DFT results

crystal	theory	theoretical density [g/cm^3]	formation energy ΔEcp relative to the most competing phases [meV atom⁻¹]	cohesive energy (E_coh) [eV/atom]	lab value
cubic MgO2	r²SCAN+rVV10	3.34	109	4.44	density 3.3 g/cm³, cohesive energy 303.6 kcal/mol (single crystal, atomization enthalpy at 298.15 K)